Q: What does DFT-HSE06 give for Ti on Ga's site in alpha-Ga2O3 (R-3c) (charge +1)?
A: The distance from Ti to O (the 3 nearest O) is 1.87 Å, the stretching force constant between Ti and O (the 3 nearest O) is 9.4 eV/Å², the distance from Ti to O (the 4th to 6th nearest O) is 2.07 Å and the stretching force constant between Ti and O (the 4th to 6th nearest O) is 1.8 eV/Å².